- amorphous InGaZnO4 (cooled at 3 K/ps), Ga atom (bonded to 4 O; 1.91 Å from the defect) at an O vacancy (charge +2; the missing O was bonded to 1 In, 1 Ga and 2 Zn; nearest metals Ga at 1.9 Å, In at 2.1 Å, Zn at 2.5 Å, Zn at 2.5 Å and In at 3.7 Å): HSE06 on r2SCAN geometries (remark: such values missed their lab check; a learned potential made the glass) quadrupole interaction constant C_Q of the ⁷¹Ga nucleus 28.4 MHz